Simulation summary

r²SCAN predicts that a C dangling bond (backed by three C, a C on a Si site of the top layer) with Al in place of the C near the interface of SiO2 on the polar faces of 4H-SiC (model 4) (interface 1 (SiO2 on the silicon face, (0001), of 4H-SiC), 1.1 Å into the 4H-SiC) (remark: one site in one model; not checked against measurements) has a passivation reaction energy (negative if exothermic) exchanging atoms with fcc Al and graphite (Fermi level at mid-gap of 4H-SiC) of -3.33 eV.